compound & symmetry & theory & result \\
\hline
GaIr₇ & #225 & r2SCAN & mass density 20.61 g cm⁻³; average nearest-neighbour interatomic distance 2.722 Å; unit-cell parameter a 7.698 Å; ⟨d_NN⟩ (Ga site, 12-fold coordination) 2.722 Å \\
BeSnPAs & Cc & PBE0 & computed VBM–CBM gap 2.05 eV \\